DFT results

Within r²SCAN, an In atom (bonded to 6 O; 3.90 Å from the defect) at an O vacancy (charge +2; the missing O was bonded to 2 Ga and 3 Zn; nearest metals Zn at 2.1 Å, Ga at 2.2 Å, Zn at 2.4 Å, Zn at 2.4 Å and Ga at 2.8 Å) in amorphous InGaZnO4 of low density (5.53 g/cm³) (remark: not checked against measurements; a learned potential made the glass; includes a lasting rearrangement of the glass; without the cell's charged background, about 0.2 eV higher per unit of positive charge; with the core hole its sign may differ) is found to have an In 1s binding energy shift without final-state effects, relative to the In average in the defect-free film of 0.20 eV and an initial-state contribution to the In 1s binding energy shift, referenced to the same atom with no defect present of 0.01 eV.